When Ga$_{5}$P$_{3}$NAs (Cm) is calculated with DFT-PBE, the alloy formation enthalpy from the Cm parent compounds Ga$_{5}$P$_{4}$As and Ga$_{5}$N$_{4}$As is 57.85 meV/atom.